- atomic O on the Mo/Si-terminated tetragonal MoSi2(110) surface, 1.9 O atoms/nm², most stable site: rev-vdW-DF2 (remark: this method missed its lab check on pure metals) formation energy of adsorbed O from H2O(g) with H2(g) as by-product (negative means exothermic) -1.04 eV
- clean InSb(110), reaction GaCH3(g) → GaCH3* (adsorption of a growth species), 1.80 nm² cell: rev-vdW-DF2//r2SCAN+rVV10 (remark: not checked against measurements) energy change on adsorption ΔE -1.34 eV
- one HCl molecule on free-standing monolayer H-phase MoS2 with a seven-atom vacancy of one Mo and its six S neighbours: HSE06-D3(BJ) on r2SCAN+rVV10 geometries (remark: r2SCAN+rVV10 missed its lab check on the few such cases measured; the molecule can also react with the sheet) energy of the physisorbed state relative to the separated adsorbate and surface -0.317 eV
- one Ne atom on free-standing monolayer h-BN with a 16-atom hole (four rings, fused as in pyrene) whose 10 rim atoms each carry one H, the relaxed defect's two sides differ, and one is called the upper: rev-vdW-DF2 on r2SCAN+rVV10 geometries (remark: r2SCAN+rVV10 missed its lab check on the few such cases measured) adsorption energy (in its physisorption well on the way in from above, negative if bound) -0.044 eV
- atomic boron on Ru(10-10), 1.4 B atoms/nm², most stable site: BEEF-vdW on rescaled rev-vdW-DF2 geometries (remark: the same calculation in rev-vdW-DF2 missed its lab check on pure metals) B chemisorption energy (gas ref. BH3 − 3/2 H2, exothermic negative) -1.10 eV
- one He atom on free-standing monolayer 1H-MoS2 with O in place of one S of the upper face: rev-vdW-DF2 on r2SCAN+rVV10 geometries (remark: r2SCAN+rVV10 missed its lab check on the few such cases measured) adsorption energy in the physisorption well on the upper side, negative if bound -0.029 eV
- clean GaAs(110), reaction As4(g) → As4* (adsorption of a growth species), 1.35 nm² cell: ωB97M-V//r2SCAN+rVV10 (remark: not checked against measurements) energy change on adsorption ΔE -0.75 eV
- one HF molecule on free-standing graphene with a 16-atom hole (four rings, fused as in pyrene) whose 10 rim atoms are replaced by O: RPBE-D3(0) on r2SCAN+rVV10 geometries (remark: r2SCAN+rVV10 missed its lab check on the few such cases measured) energy of the physisorbed state relative to the separated adsorbate and surface -0.191 eV